Simulation summary

| Formula | Symmetry | System | Method | Remark | Result | expt. |
|---|---|---|---|---|---|---|
| As<sub>6</sub>Mo<sub>3</sub>Nb | Cm | neutral B interstitial, periodic cell with 30 atoms | MS1 | - | average DOS within approximately ±0.4 eV of the Fermi level 0.403 states/eV per atom | - |
| Bi2Te3-type indium(III) telluride | - | - | LDA (VWN) | - | average DOS within approximately ±0.4 eV of the Fermi level 0.393 states/eV per atom | - |
| Mo<sub>2</sub>Nb<sub>6</sub>Ta | C2/m | - | HSE06 | doubtful: it includes the strain energy of another functional's geometry | heat of formation -0.08 eV per atom | - |
| RbCaF3 | P4/mbm | Cs substituting for Rb, 1 in 6 | HLE16 | - | calculated max. energy gap near E<sub>F</sub> 9.517 eV; calculated ε(lowest unoccupied) − ε(highest occupied) 9.517 eV | undoped RbCaF3 (perovskite, Pm-3m): band gap 10.8 eV (impurity luminescence excitation spectrum) |